Task: estimate the harmonic transition-state theory on optB88-vdW//rev-vdW-DF2 result for the reaction (CH3)2NNH2* → N(CH3)2* + NH2* on Mo(110) precovered with 5.3 I per nm² (1.12 nm² cell) (remark: the same calculation in rev-vdW-DF2 missed its lab check on clean surfaces' barriers; the barrier may be too high, as the path starts above the reactants' lowest state; the layer rearranges into a higher form than its reference, and a lower one may exist; may be too fast, as any rise to the separated fragments isn't counted).
Answer: log10(kf/s⁻¹) at 200 °C 4.7, log10(kf/s⁻¹) at 300 °C 6.0 and log10(kf/s⁻¹) at 400 °C 6.9

Q: What does harmonic transition-state theory on rev-vdW-DF2 give for the reaction hfac* + NH3* → Hhfac* + NH2* on Ir(100) (Hhfac: hexafluoroacetylacetone (enol), hfac: hexafluoroacetylacetonate) (remark: this method missed its lab check on barriers; a lower minimum lies just before the saddle)?
A: The log10(kf/s⁻¹) at 200 °C, per site at unit coverages is 2.7, the log10(kf/s⁻¹) at 300 °C, per site at unit coverages is 4.3 and the log10(kf/s⁻¹) at 400 °C, per site at unit coverages is 5.5.

Q: What does harmonic transition-state theory on RPBE//rev-vdW-DF2 give for the reaction Rh(EtCp)(chd)* → Rh(cyclo[CH2CHCHCHCHCH])(EtCp)* + H* on Rh(211) precovered with 11.2 H per nm² (1.78 nm² cell, chd: 1,3-cyclohexadiene) (remark: the barrier may be far too high, as the path may not begin at the reactant's lowest pose; only an estimate, as no saddle converged; may be too fast, as any rise to the separated fragments isn't counted; further bonds break past the saddle; the reactant is unbound in this method, so this means little)?
A: The log10(kf/s⁻¹) at 200 °C is 3.4, the log10(kf/s⁻¹) at 300 °C is 5.1 and the log10(kf/s⁻¹) at 400 °C is 6.4.

Q: What does harmonic transition-state theory on RPBE//rev-vdW-DF2 give for HCHO* → CH2* + O* on Ru(0001) precovered with 1.3 hfac nm⁻² (1.59 nm² cell, hfac: hexafluoroacetylacetonate)?
A: The log10(kf/s⁻¹) at 200 °C is 4.0, the log10(kf/s⁻¹) at 300 °C is 5.6, the log10(kf/s⁻¹) at 400 °C is 6.8 and the common logarithm of the rate constant of the back reaction in s⁻¹ per site, at 300 °C and unit coverages is -5.5.